First-principles data

With optB88-vdW//rev-vdW-DF2, we obtain for the surface dissociation step N2(ad) → 2 N(ad) on iridium(100) (remark: the same calculation in rev-vdW-DF2 missed its lab check) a reaction barrier measured from the adsorbed reactant of 1.21 eV and a transition-state energy referenced to the vapour-phase reactant of 0.52 eV.
With optB88-vdW//rev-vdW-DF2, we obtain for the surface reaction CH3Cl_ads → CH3_ads + Cl_ads on single-crystal Rh(100) (remark: the same calculation in rev-vdW-DF2 missed its lab check) a reaction barrier measured from the adsorbed reactant of 0.68 eV and a transition-state energy referenced to the vapour-phase reactant of 0.00 eV.
Calculations on the reaction Ru(Me-amd)2(CO)2* → Ru(Me-amd)2(CO)* + CO* on Ru(10-15) precovered with 5.9 CO per nm² (1.69 nm² cell, Me-amd: N,N'-dimethylacetamidinate) with r2SCAN+rVV10//rev-vdW-DF2 (remark: the same calculation in rev-vdW-DF2 missed its lab check on clean surfaces' barriers; the saddle has no imaginary mode on a rigid slab) yield a reaction barrier measured from the adsorbed reactant of 0.67 eV and a ΔE_a,app (covered − clean), with gas-phase reference states of 0.38 eV.
With optB88-vdW//rev-vdW-DF2, we obtain for the reaction MoO2(acac)2* → MoO2(CH3C(O)CC(CH3)O)(acac)* + H* on Mo(110) precovered with 4.6 O per nm² (1.75 nm² cell, acac: acetylacetonate) (remark: the same calculation in rev-vdW-DF2 missed its lab check on clean surfaces' barriers) a reaction barrier measured from the adsorbed reactant of 0.73 eV, a transition-state energy referenced to the vapour-phase reactant of -4.74 eV and a ΔE_a,app (covered − clean), with gas-phase reference states of 0.53 eV.